{"formula": "bare CoSi2(111) slab whose topmost trilayer is Si–Co–Si", "case": "surface Si atom (bonded to 3 Co and 3 Si, and to O of the adsorbate; 0.1 Å above the adsorbate-free surface's top heavy atom) beside intact adsorbed acetone, adsorbate coverage of 0.91 per nm²", "xc": "RPBE ΔSCF on r2SCAN+rVV10 geometries", "remark": "its lab check passed, but had no case like this; a bond of the surface opens", "Si 2p3/2 binding energy (referenced to the Fermi level, calibrated to one measured line) [eV]": 99.54, "ΔEB(Si 2p3/2) relative to the substrate line [eV]": 0.04}
{"formula": "clean (100) surface of silicon with p(2×2) ordering of buckled dimers", "case": "surface Si atom (bonded to 3 Si, and to Al of the adsorbate; 0.2 Å below the adsorbate-free surface's top heavy atom) beside intact adsorbed AlMe2Cl, adsorbate coverage of 0.85 per nm²", "xc": "r2SCAN ΔSCF on r2SCAN+rVV10 geometries", "remark": "its lab check passed, but had no case like this; partly dissociated, with a bond stretched by over 18%; at best metastable, as a reacted form is lower", "EB(Si 2p3/2) (adsorbate-free surface E_vac = 0, calibrated to one experimental line) [eV]": 103.92, "ΔEB(Si 2p3/2) relative to the substrate line [eV]": -0.33, "ΔBE_initial(Si 2p3/2) vs. substrate peak [eV]": -0.38, "screening component of the substrate-referenced silicon 2p3/2 binding-energy shift [eV]": 0.05}
{"formula": "dried amorphous SiO2, with strained, exposed Si and 1.4 free OH per nm²", "case": "surface Si atom (bonded to 3 O, and to C of the adsorbate; 1.4 Å below the adsorbate-free surface's top heavy atom) beside reacted InMe3 (split into C2H6In (on O) and CH3 (on Si)), coverage 0.69 per nm²", "xc": "r2SCAN ΔSCF on r2SCAN+rVV10 geometries", "remark": "its lab check passed, but had no case like this; one small patch, and a learned potential made the glass; the surface is metastable, as it has a lower form; other products may be lower", "EB(Si 2p3/2) (adsorbate-free surface E_vac = 0, calibrated to one experimental line) [eV]": 108.45, "ΔEB(Si 2p3/2) relative to the substrate line [eV]": -0.36, "ΔBE_initial(Si 2p3/2) vs. substrate peak [eV]": -0.27, "screening component of the substrate-referenced silicon 2p3/2 binding-energy shift [eV]": -0.09}
{"formula": "NiSi(010) (clean surface, Pnma indexing, b = shortest axis)", "case": "surface Si atom (bonded to 4 Ni, and to Ga of the adsorbate; 0.1 Å above the adsorbate-free surface's top heavy atom) beside reacted GaMe3 (split into CH3Ga (on Ni and Si) and 2 × CH3 (on Si)), adsorbate coverage of 0.89 per nm²", "xc": "PBEsol ΔSCF on r2SCAN+rVV10 geometries", "remark": "its lab check passed, but had no case like this; the thin slab distorts; the surface is metastable, as it has a lower form; other products may be lower", "Si 2p3/2 binding energy (referenced to the Fermi level, calibrated to one measured line) [eV]": 99.23, "ΔEB(Si 2p3/2) relative to the substrate line [eV]": -0.54}
{"formula": "pristine iridium (111) substrate", "case": "Si atom (in SiH; bonded to H, and to 3 Ir of the surface) of reacted SiH2I2 (split into SiH (on Ir), H (on Ir) and 2 × I (on Ir)), adsorbate coverage of 0.98 per nm²", "xc": "r2SCAN ΔSCF on r2SCAN+rVV10 geometries", "remark": "its lab check passed, but had no case like this; other products may be lower", "Si 2p3/2 binding energy (referenced to the Fermi level, calibrated to one measured line) [eV]": 99.57}
{"formula": "pristine (001) facet of C54-type TiSi2", "case": "surface Si atom (bonded to 3 Si and 4 Ti, and to C of the adsorbate; 0.2 Å above the adsorbate-free surface's top heavy atom) beside intact adsorbed acetylacetone (enol), adsorbate coverage of 0.64 per nm²", "xc": "RPBE ΔSCF on r2SCAN+rVV10 geometries", "remark": "its lab check passed, but had no case like this; the thin slab distorts; the surface is metastable, as it has a lower form", "Si 2p3/2 binding energy (referenced to the Fermi level, calibrated to one measured line) [eV]": 99.49, "ΔEB(Si 2p3/2) relative to the substrate line [eV]": 0.41}
{"formula": "(10-10) face of beta-Si3N4 bearing 4.5 NH2 and 4.5 NH species per square nanometre", "case": "surface Si atom (bonded to 4 N; 1.7 Å below the surface's top heavy atom; one of 6 alike)", "xc": "PBEsol ΔSCF on r2SCAN+rVV10 geometries", "remark": "its lab check passed, but had no case like this", "binding energy Eb of the silicon 2p3/2 level with respect to the vacuum level on a scale anchored to one measured peak [eV]": 105.56, "ΔEB(Si 2p3/2) relative to the substrate line [eV]": 0.11}
{"formula": "bare a-InGaZnO4", "case": "Si atom (in C6H15O3Si; bonded to 3 O, and to O of the surface) of reacted Si(OEt)4 (split into C6H15O3Si (on O and Zn) and C2H5O (on Zn)), adsorbate coverage of 0.86 per nm²", "xc": "HSE06 ΔSCF on r2SCAN+rVV10 geometries", "remark": "its lab check passed, but had no case like this; one small patch, and a learned potential made the glass; other products may be lower", "EB(Si 2p3/2) (adsorbate-free surface E_vac = 0, calibrated to one experimental line) [eV]": 108.34}